Simulation summary

* gas-phase ligand exchange Rh(hfac)(CO)2 + SiH2I2 → RhI(CO)2 + SiH2IOC(CF3)(CHC(CF3)(O)), hfac: hexafluoroacetylacetonate: transition-state theory with Eckart tunneling on r2SCAN-D4//ωB97X-D3(BJ) (remark: not checked against measurements) log10 of the bimolecular rate constant in cm³/(molecule·s) at 100 °C (high-pressure limit) -27.1, log10 of the bimolecular rate constant in cm³/(molecule·s) at 200 °C (high-pressure limit) -24.8, log10 of the bimolecular rate constant in cm³/(molecule·s) at 300 °C (high-pressure limit) -23.3, log10 of the bimolecular rate constant in cm³/(molecule·s) at 400 °C (high-pressure limit) -22.2